Task: estimate the HSE result for N replacing O paired with an O-site vacancy (N_O–V_O) in cubic yttrium oxide in No. 206 (charge 0, spin 1/2, about C1 symmetry, nucleus: Y with 5 O at 2.22 to 2.30 Å, with the most spin) (remark: hardly checked against measurements for such a metal; the orbital term is left out, and may be large; the isotropic part lacks core polarization).
Answer: smallest-magnitude principal value of the ⁸⁹Y hyperfine tensor -64.4 MHz, intermediate-magnitude principal value of the ⁸⁹Y hyperfine tensor -65.6 MHz and largest-magnitude principal value of the ⁸⁹Y hyperfine tensor -84.7 MHz